{"formula": "amorphous oxide of In and Ga in the atomic ratio 1:5", "case": "Ga atom (neighbours O at 1.85, 1.85, 1.87 and 1.87 Å; nearest metal Ga at 3.07 Å; 2.13 Å from the defect) at an O vacancy (charge +2; the missing O was bonded to 3 Ga; nearest metals Ga at 1.6 Å, Ga at 2.0 Å, Ga at 2.1 Å, In at 2.9 Å and Ga at 3.6 Å)", "xc": "LAK on r2SCAN geometries", "remark": "such values missed their lab check; a learned potential made the glass", "gallium-71 quadrupolar coupling C_Q [MHz]": 24.9, "EFG asymmetry parameter η": 0.04}
{"formula": "a-InGaZnO (In:Ga:Zn = 2:3:1)", "case": "Ga atom (bonded to 4 O at 1.84 to 1.92 Å) (the higher in coupling of 2 such), defect-free, quenched sample 7", "xc": "HSE06 on r2SCAN geometries", "remark": "such values missed their lab check; a learned potential made the glass; the sign means little, as η is near 1", "gallium-71 quadrupolar coupling C_Q [MHz]": 19.6}
{"formula": "amorphous oxide of Ga and Zn in the atomic ratio 5:1", "case": "Ga atom (with a share of the trapped electrons; neighbours O at 1.80, 1.90 and 1.96 Å; nearest metal Ga at 2.35 Å; 1.77 Å from the defect) at an O vacancy holding one H (charge -1; as H on metal; the missing O was bonded to 3 Ga; nearest metals Ga at 1.8 Å, Ga at 1.8 Å, Ga at 1.9 Å, Zn at 3.6 Å and Ga at 3.6 Å)", "xc": "r2SCAN", "remark": "such values missed their lab check; a learned potential made the glass; metals trap two of the electrons", "gallium-71 quadrupolar coupling C_Q [MHz]": -27.5, "EFG asymmetry parameter η": 0.58}
{"formula": "amorphous In-Ga oxide (In:Ga = 1:2)", "case": "Ga atom (bonded to 4 O at 1.83 to 1.89 Å), defect-free, quenched sample 4", "xc": "HSE06 on r2SCAN geometries", "remark": "such values missed their lab check; a learned potential made the glass", "gallium-71 quadrupolar coupling C_Q [MHz]": -19.5}
{"formula": "amorphous-phase Ga₂O₃", "case": "Ga atom (bonded to 5 O; 3.63 Å from the defect) at an O vacancy holding two H (charge +2; as one H on metal and a hydroxyl; the missing O was bonded to 3 Ga; nearest metals Ga at 1.8 Å, Ga at 1.8 Å, Ga at 2.3 Å, Ga at 2.9 Å and Ga at 3.3 Å)", "xc": "HSE06 on r2SCAN geometries", "remark": "such values missed their lab check; a learned potential made the glass", "gallium-71 quadrupolar coupling C_Q [MHz]": 19.5}
{"formula": "amorphous In-Ga oxide (In:Ga = 2:1)", "case": "Ga atom (neighbours O at 1.82, 1.82, 1.89 and 1.89 Å; nearest metal In at 3.14 Å; 2.32 Å from the defect) at interstitial H (charge +1; as a hydroxyl; nearest metals Ga at 2.3 Å, In at 2.4 Å, Ga at 2.6 Å, In at 3.0 Å and In at 3.4 Å)", "xc": "r2SCAN", "remark": "such values missed their lab check; a learned potential made the glass", "gallium-71 quadrupolar coupling C_Q [MHz]": -20.4, "EFG asymmetry parameter η": 0.17}
{"formula": "amorphous Ga-Zn oxide (Ga:Zn = 2:1)", "case": "Ga atom (bonded to 4 O; 1.71 Å from the defect) at an O vacancy (charge +2; the missing O was bonded to 3 Ga; nearest metals Ga at 1.7 Å, Ga at 1.9 Å, Ga at 2.5 Å, Ga at 3.3 Å and Zn at 3.3 Å)", "xc": "HSE06 on r2SCAN geometries", "remark": "such values missed their lab check; a learned potential made the glass; includes a lasting rearrangement of the glass", "gallium-71 quadrupolar coupling C_Q [MHz]": 18.0}
{"formula": "amorphous In-Ga-Zn oxide (In:Ga:Zn = 1:3:2)", "case": "Ga atom (bonded to 4 O; 3.77 Å from the defect) at interstitial H (charge +1; as a hydroxyl; nearest metals Zn at 2.3 Å, In at 2.6 Å, Ga at 2.8 Å, Zn at 2.9 Å and Ga at 2.9 Å)", "xc": "r2SCAN", "remark": "such values missed their lab check; a learned potential made the glass; includes a lasting rearrangement of the glass", "gallium-71 quadrupolar coupling C_Q [MHz]": -8.8, "EFG asymmetry parameter η": 0.75}
{"formula": "a-InGaZnO (In:Ga:Zn = 1:4:1)", "case": "Ga atom (bonded to 6 O; 2.81 Å from the defect) at interstitial H (charge -1; as a hydroxyl; nearest metals Ga at 2.3 Å, Ga at 2.4 Å, Ga at 2.6 Å, Ga at 2.7 Å and Ga at 2.8 Å)", "xc": "r2SCAN", "remark": "such values missed their lab check; a learned potential made the glass; metals trap two of the electrons, and in HSE06 such forms are almost never as stable as charge +1; includes a lasting rearrangement of the glass", "gallium-71 quadrupolar coupling C_Q [MHz]": 4.6, "EFG asymmetry parameter η": 0.74}
{"formula": "amorphous In-Ga-Zn oxide (In:Ga:Zn = 3:2:1)", "case": "Ga atom (bonded to 5 O; 3.05 Å from the defect) at interstitial H (charge +1; as a hydroxyl; nearest metals Ga at 2.4 Å, In at 2.6 Å, Ga at 2.7 Å, Ga at 3.1 Å and Ga at 3.2 Å)", "xc": "HSE06 on r2SCAN geometries", "remark": "such values missed their lab check; a learned potential made the glass; includes a lasting rearrangement of the glass; the sign means little, as η is near 1", "gallium-71 quadrupolar coupling C_Q [MHz]": -16.8}
{"formula": "amorphous oxide of In and Ga in the atomic ratio 1:1", "case": "Ga atom (bonded to 4 O; 3.08 Å from the defect) at an O vacancy holding two H (charge +2; as one H on metal and a hydroxyl; the missing O was bonded to 3 Ga; nearest metals Ga at 1.9 Å, Ga at 2.0 Å, Ga at 2.4 Å, In at 3.3 Å and Ga at 3.3 Å)", "xc": "LAK on r2SCAN geometries", "remark": "such values missed their lab check; a learned potential made the glass", "gallium-71 quadrupolar coupling C_Q [MHz]": 14.2}
{"formula": "a-InGaZnO (In:Ga:Zn = 1:3:6)", "case": "Ga atom (bonded to 4 O; 3.78 Å from the defect) at an O vacancy with one H 2.9 Å away (charge -1; as H on metal; the missing O was bonded to 1 Ga and 2 Zn; the metals nearest to the vacant site are Ga at 1.5 Å, Zn at 1.7 Å, Zn at 1.8 Å, Zn at 2.7 Å and Ga at 3.3 Å)", "xc": "r2SCAN", "remark": "such values missed their lab check; a learned potential made the glass; metals trap two of the electrons, and in HSE06 such forms are almost never as stable as charge +1", "gallium-71 quadrupolar coupling C_Q [MHz]": -7.8, "EFG asymmetry parameter η": 0.89}
{"formula": "a-InGaZnO (In:Ga:Zn = 2:1:3)", "case": "Ga atom (bonded to 4 O at 1.81 to 1.86 Å), defect-free, quenched sample 7", "xc": "HSE06 on r2SCAN geometries", "remark": "such values missed their lab check; a learned potential made the glass", "gallium-71 quadrupolar coupling C_Q [MHz]": 10.1}
{"formula": "amorphous Ga-Zn oxide (Ga:Zn = 1:1)", "case": "Ga atom (bonded to 5 O; 2.57 Å from the defect) at interstitial H (charge +1; as a hydroxyl; nearest metals Zn at 2.3 Å, Ga at 2.6 Å, Ga at 2.6 Å, Zn at 2.6 Å and Zn at 2.7 Å)", "xc": "LAK on r2SCAN geometries", "remark": "such values missed their lab check; a learned potential made the glass", "gallium-71 quadrupolar coupling C_Q [MHz]": 14.3}
{"formula": "a-InGaZnO (In:Ga:Zn = 1:2:1)", "case": "Ga atom (bonded to 4 O; 3.06 Å from the defect) at an O vacancy holding two H (charge 0; as two H on metals; the missing O was bonded to 1 In, 1 Ga and 1 Zn; nearest metals Zn at 1.8 Å, Ga at 2.1 Å, In at 2.6 Å, Ga at 3.1 Å and Ga at 3.2 Å)", "xc": "HSE06 on r2SCAN geometries", "remark": "such values missed their lab check; a learned potential made the glass; the sign means little, as η is near 1", "gallium-71 quadrupolar coupling C_Q [MHz]": 19.6}
{"formula": "amorphous InGaZnO4", "case": "Ga atom (bonded to 5 O; 3.28 Å from the defect) at an O vacancy with one H 3.5 Å away (charge -1; as H on metal; the missing O was bonded to 3 In and 1 Zn; the metals nearest to the vacant site are Zn at 1.5 Å, Zn at 1.7 Å, Zn at 1.8 Å, Zn at 2.4 Å and Zn at 3.2 Å)", "xc": "HSE06 on r2SCAN geometries", "remark": "such values missed their lab check; a learned potential made the glass; metals trap two of the electrons, and in HSE06 such forms are almost never as stable as charge +1; includes a lasting rearrangement of the glass", "gallium-71 quadrupolar coupling C_Q [MHz]": -19.9}